SevenNet-0 (machine-learned potential) gives tetragonal Ga₅N₄P (#119) (+1% biaxial strain in the (001) plane, other dimensions held) a ΔE vs. the undeformed cell of 2.330 meV per atom and a mean in-plane normal stress in the tension-positive convention of 2.726 GPa.
CHGNet 0.3.0+D3(BJ) (machine-learned potential) predicts that Cd3Hg2S5 (Imm2) (+1.5% biaxial strain in the (001) plane) has a ΔE vs. the undeformed cell of 1.236 meV per atom and a mean in-plane normal stress in the tension-positive convention of 0.501 GPa.
PET-OMat-S (machine-learned potential) predicts that stannite Cu2CdGeSe4 (I-42m) (+2% biaxial strain in the (001) plane, other dimensions held) has a ΔE vs. the undeformed cell of 7.116 meV per atom and a mean in-plane normal stress in the tension-positive convention of 2.271 GPa.
MACE-MPA-0 (machine-learned potential) gives orthorhombic VRh (#65) (-1.5% uniaxial strain along [010]) a ΔE vs. the undeformed cell of 2.077 meV per atom and a uniaxial stress (+ tensile, − compressive) of -3.286 GPa.
DFT-PBEsol gives elpasolite cesium sodium scandium chloride (+2% biaxial strain in the (001) plane, other dimensions held) a ΔE vs. the undeformed cell of 3.524 meV per atom and a mean in-plane normal stress in the tension-positive convention of 0.932 GPa.
r2SCAN+rVV10 gives Hg3BiI3 (Pm) (-4.5% uniaxial strain along [010]) a ΔE vs. the undeformed cell of 3.696 meV per atom and a uniaxial stress (+ tensile, − compressive) of -0.668 GPa.
rev-vdW-DF2 predicts that orthorhombic InAlS₂Se (#36) (-1.5% biaxial strain in the (010) plane) has a ΔE vs. the undeformed cell of 4.041 meV per atom and a mean in-plane normal stress in the tension-positive convention of -1.812 GPa.
DFT-r2SCAN predicts that monoclinic aluminium niobate (+1.5% uniaxial strain along [010]) has a ΔE vs. the undeformed cell of 2.283 meV per atom and a uniaxial stress (+ tensile, − compressive) of 4.137 GPa.